Calculated properties

- LaAg2Si2 (I4/mmm): r2SCAN density of states within about 0.2 eV of the Fermi energy 0.247 states/eV per atom
- B2 RhSm (110) surface, 4.8 Å film: HSE06 density of states within about 0.2 eV of the Fermi energy 0.733 states/eV per atom, near-EF spin polarization 27.55 %, maximum site-projected spin moment 5.269 μ_B